- La₂AsSe [P4/mmm, #123], neutral La-site vacancy (VLa) (next to 2 As and 4 Se), periodic cell with 32 atoms: LDA density of states within about 0.4 eV of the Fermi level 0.305 states/eV per atom
- copper(II) aluminate spinel, Ir-for-Al substitution (IrAl), 6.25% Ir doping: PBEsol density of states within about 0.4 eV of the Fermi level 0.519 states/eV per atom, spin polarisation near the Fermi level -58.91 %, net spin moment of the cell 7.759 μB, largest spin moment on one atom 0.577 μB
- Y₈Ge₅Te [I4̄, #82]: r2SCAN+SOC density of states within about 0.4 eV of the Fermi level 0.665 states/eV per atom
- Sc2FeAu [P4/mmm], neutral Fe-on-Au antisite, 32-atom cell: PBEsol density of states within about 0.4 eV of the Fermi level 0.715 states/eV per atom, spin polarisation near the Fermi level -10.88 %, net spin moment of the cell 0.843 μB, largest spin moment on one atom 1.151 μB
- Mg2Ag3Cd3 [P-6m2]: r2SCAN (remark: doubtful) density of states within about 0.4 eV of the Fermi level 0.272 states/eV per atom
- B11 TiAu, Zr-for-Au substitution (ZrAu), 25% Zr doping: PBEsol density of states within about 0.4 eV of the Fermi level 1.129 states/eV per atom
- VNb₂TaO₈ [P2/m, #10]: r2SCAN density of states within about 0.4 eV of the Fermi level 0.326 states/eV per atom, spin polarisation near the Fermi level 65.03 %, largest spin moment on one atom 1.970 μB
- Hf₄RuRh [P4/mmm, #123]: MVS density of states within about 0.4 eV of the Fermi level 0.754 states/eV per atom
- Pt₃Al [I4/mcm, #140], Pb-for-Pt substitution (PbPt) (site 1 of 2), 1 out of 24: HLE17 density of states within about 0.4 eV of the Fermi level 0.407 states/eV per atom
- delafossite PdCoO₂, neutral Co-on-Pd antisite (CoPd), periodic cell with 28 atoms: HLE17 density of states within about 0.4 eV of the Fermi level 0.456 states/eV per atom, spin polarisation near the Fermi level 38.47 %, net spin moment of the cell 14.47 μB, largest spin moment on one atom 2.375 μB
- YScCu [P4/nmm], neutral Y-on-Sc antisite, 24-atom cell: r2SCAN density of states within about 0.4 eV of the Fermi level 1.051 states/eV per atom
- VIr₂ [I4₁/amd, #141]: r2SCAN density of states within about 0.4 eV of the Fermi level 0.699 states/eV per atom, spin polarisation near the Fermi level 27.42 %, largest spin moment on one atom 0.504 μB